First-principles data

Task: estimate the PBEsol+DMFT result for Br substituting for O in O1-NiO2 [P-3m1] (8.33% Br).
Answer: largest lasting magnetic moment of any d shell in the paramagnetic regime 0.295 μ_B and largest instantaneous d-shell magnetic moment 1.237 μ_B

Q: What does r²SCAN+SOC give for a neutral W vacancy defect (next to 1 Nb and 7 Ta) in W₆NbTa₅ [Immm] (24-atom cell)?
A: The N(E) within ~0.4 eV of E_F is 0.851 states/eV per atom.

Q: What does HSE06 give for a Se-for-I substitution (site 1 of 2) in cesium chromium triiodide (CsCrI₃) [Pbcn] (1 in 24) (remark: doubtful: it includes the strain energy of another functional's geometry)?
A: The ΔE_sub is 0.90 eV.

Q: What does MACE-MPA-0 (machine-learned potential) give for Ta₂Mg₂O₇ [P1̄]?
A: The bulk elastic modulus is 115 GPa.

Q: What does PBEsol+D3(BJ) give for Ag₂MgSiSSe₃(010) surface [Cm] (16.2 Å film)?
A: The theoretical lowest direct band-gap energy E_dir is 1.248 eV.

Q: What does HSE06 give for a sheet of ZrI2?
A: The theoretical max. energy gap near E_F is 0.801 eV and the theoretical energy separation between the highest filled and lowest empty states is 0.801 eV.

Task: estimate the r²SCAN result for the (11-20) surface of Ba2CaBiO6 [R-3] (9.2 Å film).
Answer: mean distance to the closest neighbouring atom 2.204 Å, slab thickness between the outermost nuclei 8.138 Å and shortest interatomic distance 2.020 Å

Q: What does PBEsol give for Co₂FeScC [P4/mmm]?
A: The N(E) within ~0.4 eV of E_F is 0.671 states/eV per atom, the spin polarization around the Fermi energy is -24.66 % and the largest single-site spin moment (m_max) is 0.472 μ_B.

Q: What does HSE06 give for a neutral Fe vacancy defect (next to 3 Fe, 8 Ni and 1 Si) in Ni₆Fe₅Si [C2/m] (24-atom cell)?
A: The N(E) within ~0.4 eV of E_F is 0.354 states/eV per atom, the spin polarization around the Fermi energy is -35.42 %, the net spin magnetisation per cell is 34.02 μ_B and the largest single-site spin moment (m_max) is 3.377 μ_B.

Q: What does r²SCAN give for a P-for-Sn substitution (6-fold site) in a sheet of tin sesquioxide (Sn₂O₃) (1 in 12) (remark: doubtful)?
A: The work function Φ is 3.35 eV.

Task: estimate the PBEsol result for LaRh2 [P63/mmc].
Answer: E_f -0.61 eV/atom

Q: What does PBEsol give for Fe₂EuP₂ [I4/mmm]?
A: The N(E) within ~0.2 eV of E_F is 0.872 states/eV per atom, the spin polarization around the Fermi energy is 46.67 % and the largest single-site spin moment (m_max) is 6.637 μ_B.